DFT results

formula; symmetry; system; theory; remark; mean outward shift of the defect site's first shell of neighbours [Å]; largest shift of a host atom [Å]
cubic TiFeNiAl; F-43m, #216; neutral aluminum vacancy, cell size N_atoms = 32; r2SCAN meta-GGA; -; -0.011; 0.036
rhombohedral LiTi3O6; R3, #146; neutral titanium vacancy (site 3 of 3), cell size N_atoms = 40; r2SCAN meta-GGA; -; 0.170; 0.396
Pt9Pd2Au; P4/mmm; neutral Pt vacancy (site 2 of 4), 24-atom cell; r2SCAN meta-GGA; -; -0.043; 0.110
hexagonal perovskite Ba3LaRu2O9; -; neutral ruthenium antisite on the barium site (9-fold site), cell size N_atoms = 30; r2SCAN meta-GGA; -; -0.075; 0.898
monoclinic Hf2Co3Si4; P21/c, #14; neutral cobalt vacancy (6-fold site), cell size N_atoms = 36; DFT (PBEsol); -; -0.038; 0.122
trigonal KAg2FeV2O8; P-3, #147; neutral vanadium antisite on the silver site, cell size N_atoms = 42; r2SCAN meta-GGA; not the ground state; -0.388; 0.428
MgYSn2; I4/mmm; neutral Mg vacancy, 36-atom cell; r2SCAN meta-GGA; -; -0.021; 0.095
tetragonal CaIr2SiGe; P4/nmm, #129; neutral germanium antisite on the silicon site, cell size N_atoms = 30; r2SCAN meta-GGA; -; 0.050; 0.115